Computed values

FeSi-type ruthenium monosilicide, +3% uniaxial strain along [001], other dimensions held by DFT (PBEsol) (remark: without LO-TO splitting) → highest-frequency Γ mode without LO–TO splitting 435 1/cm
KZn4P2As (P4/mmm) by DD-r2SCANH → computed E_g (direct) 1.181 eV
Mg2Pb2SnS5 (R3m) by DFT (PBEsol) → Hill-averaged shear modulus G_H 33.88 GPa, Hill-averaged Young's modulus 86.88 GPa, c11 103.5 GPa, c12 42.14 GPa, c13 49.94 GPa
tetragonal O₄PtSi (I4₁md) by DFT (PBEsol) → average electron effective mass 0.53 mₑ